Calculated properties

compound	system	theory	remark	result
bare Ru(0001)	reaction C3H8ClSi* + H2O → SiMe3Cl + OH* at a full inhibitor layer of chlorotrimethylsilane (bound by SiMe3Cl → SiC3H8Cl* + ½ H2; 2.5 per nm²), 1.57 nm² cell, gas at 10 Pa	transition-state theory on rev-vdW-DF2//r2SCAN+rVV10	r2SCAN+rVV10 missed its lab check on layers' densities and losses; a barrierless path may exist; a higher saddle may lie on the way; includes a rearrangement of the surface; other bonds change too; some of the layer's molecules broke further as it was packed; the loss may only thin the layer	log10 of the site-normalized net reaction rate in s⁻¹ at 150 °C, with competing channels neglected 1.4; log10 of the site-normalized net reaction rate in s⁻¹ at 250 °C, with competing channels neglected 1.3; log10 of the site-normalized net reaction rate in s⁻¹ at 350 °C, with competing channels neglected 1.2; log10 of the site-normalized net reaction rate in s⁻¹ at 450 °C, with competing channels neglected 1.2
non-crystalline HfO<sub>2</sub> with 6.7 surface OH groups per square nanometer	reaction O-[C6H12BO2]* + Hf(NMe2)4 → O-Hf(NMe2)3* + [C6H12BO2]NMe2 (Hf(NMe2)4 = tetrakis(dimethylamido)hafnium) at a full inhibitor layer of pinacolborane (bound by HBpin + H* → BC6H12O2* + H2; 3.3 per nm²), 1.19 nm² cell, gas at 10 Pa	transition-state theory on HSE06-D3(BJ)//r2SCAN+rVV10	not checked against measurements; from a constrained structure, not a true saddle; one patch of a glass that a learned potential made; the final products' energy is unknown; with estimated vibrations	log10 of the site-normalized net reaction rate in s⁻¹ at 150 °C, with competing channels neglected -85.3; log10 of the site-normalized net reaction rate in s⁻¹ at 250 °C, with competing channels neglected -70.5; log10 of the site-normalized net reaction rate in s⁻¹ at 350 °C, with competing channels neglected -60.4
clean Mo(110)	MoO2Cl2 adsorbed on a full inhibitor layer of tris(dimethylamino)(methyl)silane (bound by SiMe(NMe2)3 → SiC5H15N2* + C2H6N*; 1.3 per nm²), less one molecule per cell,, 1.54 nm² cell	transition-state theory on r2SCAN+rVV10	not checked against measurements; with estimated vibrations	Arrhenius E<sub>des</sub> for intact molecular desorption at 400 °C 5.20 eV; log10 of the desorption prefactor of the molecularly adsorbed species in s⁻¹ at 400 °C 18.2; log10[k<sub>des</sub>,mol (s⁻¹)] at 250 °C -32.0; log10[k<sub>des</sub>,mol (s⁻¹)] at 400 °C -20.8; log10[k<sub>des</sub>,mol (s⁻¹)] at 550 °C -13.7
clean Cu(111)	reaction Hf(MeCp)2Me2 → Hf(MeCp)2Me* + Me* (Hf(MeCp)2Me2 = dimethylbis(methylcyclopentadienyl)hafnium) at a full inhibitor layer of aniline (bound by aniline → C6H6N* + ½ H2; 5.4 per nm²), 1.48 nm² cell	r2SCAN+rVV10	not checked against measurements; a higher saddle may lie on the way; a surface atom is drawn up, over an unknown barrier; from a constrained structure, not a true saddle	energy of the transition state with respect to the separated reactants 2.68 eV; transition-state energy relative to the adsorbed state 3.20 eV; E<sub>TS</sub>(inhibited) − E<sub>TS</sub>(uninhibited), each at its best site 3.16 eV
non-crystalline Al<sub>2</sub>O<sub>3</sub> with 7.2 surface OH groups per square nanometer	reaction O-[C3H9Si]* + WOCl4 → O-WCl4(O[C3H9Si])* at a full inhibitor layer of (dimethylamino)trimethylsilane (bound by SiMe3(NMe2) + H* → SiC3H9* + C2H7N; 2.7 per nm²), 1.11 nm² cell	optB88-vdW//r2SCAN+rVV10	not checked against measurements; one patch of a glass that a learned potential made; the slab has a lower form	energy of the transition state with respect to the separated reactants 0.65 eV; transition-state energy relative to the adsorbed state 1.54 eV; E(adsorbed products) − E(separated reactants) -0.99 eV
Si(100)-(2×1), with one NH2 and one H on each dimer, and every NH2 on the same side of the row	reaction Mo(CO)6 → MoC6O6(NH2)* (in which the surface's Si-N bond parts, with what it took from the surface in brackets), 1.18 nm² cell, gas at 10 Pa	transition-state theory on rev-vdW-DF2//r2SCAN+rVV10	this method missed its lab check on sticking probabilities; with estimated vibrations	log10 of the first-order rate constant for reaction of the adsorbed species, in s⁻¹, at 250 °C 0.6
β-Si3N4(0001) with 6.0 Si-H and 6.0 NH per nm²	reaction N-H* + Ru(EtCp)2 → N-Ru(EtCp)* + EtCpH (Ru(EtCp)2 = bis(ethylcyclopentadienyl)ruthenium), 1.50 nm² cell, gas at 10 Pa	transition-state theory on r2SCAN+rVV10	this method missed its lab check on sticking probabilities; with estimated vibrations	log₁₀ of the Arrhenius prefactor for the surface reaction starting from the adsorbed state, in s⁻¹, at 250 °C 12.6; log10 of the first-order rate constant for reaction of the adsorbed species, in s⁻¹, at 250 °C -16.5
bare W(110)	ZrCl4 adsorbed on a full inhibitor layer of butanethiol (bound by BuSH → C4H9S* + ½ H2; 6.1 per nm²), less one molecule per cell,, 1.48 nm² cell	optB88-vdW//r2SCAN+rVV10	not checked against measurements; it binds more strongly between the inhibitors; the reference layer relaxed to a lower form	molecular ΔE<sub>ads</sub> (negative for binding) -0.63 eV
bare TiN(100)	reaction C5H9O2* → C5H9O* + O* at a full inhibitor layer of pivalic acid (bound by tBuCOOH → C5H9O2* + ½ H2; 3.9 per nm²), 1.78 nm² cell	r2SCAN+rVV10	-	Bader charge on the reacting Ti atom in the transition state 1.94 e; Bader charge on the reacting C atom in the transition state 0.66 e; Bader charge on the reacting O atom in the transition state -0.95 e
α-cristobalite SiO<sub>2</sub>(101) surface with 4.9 NH<sub>2</sub> groups per nm²	reaction Mo(CO)6 → Mo(CO)5* + CO, 1.63 nm² cell	r2SCAN+rVV10	this method missed its lab check on barriers; the slab has a lower form; the surface is metastable, as it has a lower form	transition-state energy relative to the adsorbed state 1.11 eV; energy of the transition state with respect to the separated reactants 0.59 eV
native oxide of Co metal (wurtzite CoO(0001) model, 5.7 bridging OH groups per nm²)	reaction Mo(NtBu)2(NMe2)2 → Mo(NtBu)2(NMe2)* + NMe2* (Mo(NtBu)2(NMe2)2 = bis(tert-butylimido)bis(dimethylamido)molybdenum), 1.40 nm² cell	r2SCAN+rVV10	this method missed its lab check on barriers; a lower path may exist	transition-state energy relative to the adsorbed state 1.16 eV; energy of the transition state with respect to the separated reactants -0.78 eV
disordered RuO2 layer on Ru(0001), with 3.8 OH per nm² (a model of ruthenium's native oxide)	reaction Ru(EtCp)2 → C14H17Ru* + H* (by C-H scission, and then H2O leaves to the gas; Ru(EtCp)2 = bis(ethylcyclopentadienyl)ruthenium) at a full inhibitor layer of pyridine (bound by pyridine → pyridine*; 1.9 per nm²), 1.57 nm² cell, gas at 10 Pa	transition-state theory on rev-vdW-DF2//r2SCAN+rVV10	not checked against measurements; its electronic state is in doubt; one patch of a glass that a learned potential made; the reference layer relaxed to a lower form; with estimated vibrations	Arrhenius E<sub>a</sub> of the reaction from the adsorbed state at 250 °C 1.09 eV; log10 of the first-order rate constant for reaction of the adsorbed species, in s⁻¹, at 250 °C 3.1; common logarithm of the rate coefficient for the reverse process (per second) at 250 °C 9.9; E<sub>A</sub> (Arrhenius) for volatile product desorption at 250 °C 0.53 eV; lg(k<sub>des</sub>/s⁻¹) for gaseous product desorption, T = 250 °C 8.3; log10 of the reactive sticking probability at 250 °C -8.8